DFT results

Crystal, System, Method, Remark, Shortest F–Hf bond length [Å], d_max(F–Hf) [Å]
"fluorinated monoclinic HfO2(-111), with 18.3 F per nm²", "surface F atom (bonded to 2 Hf; 1.1 Å below the adsorbate-free surface's top heavy atom; one of 2 alike) beside intact adsorbed SiMe3Cl, coverage 0.76 per nm²", r2SCAN+rVV10, "the surface is metastable, as it has a lower form; a bond of the surface opens", 2.06, 2.14